Simulation summary

gaseous Ni(acac), name: (acetylacetonato)nickel by G0W0@ωB97X-D3(BJ)//ωB97X-D3(BJ) (remark: not checked against measurements) => vertical ionization energy from occupied level 1 (counted from the HOMO, degenerate levels as one) 7.2 eV, vertical ionization energy from occupied level 2 (counted from the HOMO, degenerate levels as one) 7.5 eV, vertical ionization energy from occupied level 3 (counted from the HOMO, degenerate levels as one) 7.7 eV, vertical ionization energy from occupied level 4 (counted from the HOMO, degenerate levels as one) 8.2 eV, vertical ionization energy from occupied level 5 (counted from the HOMO, degenerate levels as one) 8.3 eV, vertical ionization energy from occupied level 6 (counted from the HOMO, degenerate levels as one) 8.3 eV